compound & symmetry & case & theory & remark & surface energy γ [J/m2] \\
\hline
monoclinic Ta-Nb compound Ta₆Nb₅(100) surface & C2/m & 5.9 Å thick & DFT (r2SCAN) & - & 2.75 \\
PtAgCu2 & I4/mmm & (100) surface, 8.0 Å film & EAM (force field) & - & 1.67 \\
Pd2Au2AgCu2 & C2/m & (001) surface, 5.9 Å film & PET-OMat-S (machine-learned potential) & - & 1.24 \\
orthorhombic Hg₃STe₂(010) surface & Imm2 & 6.7 Å thick & PET-MAD-S 1.6 (machine-learned potential) & - & 0.20 \\
monoclinic potassium gold sulfide (KAuS₃) & C2/c & (001) slab, 13.8 Å thick & HISS & doubtful: it includes the strain energy of another functional's geometry & 0.07 \\
rhombohedral Co-Cu compound CoCu₆(10-11) surface & R-3m & 10.8 Å thick & BEEF-vdW & doubtful: it includes the strain energy of another functional's geometry & 1.54 \\
Sc4Cu2ZnAl & R-3m & (11-20) surface, 7.0 Å film & DFT (r2SCAN) & - & 1.40 \\
tetragonal cesium aluminum telluride (CsAlTe₂) & I4/mcm & (100) slab, 13.5 Å thick & hybrid DFT (HSE06) & - & 0.15 \\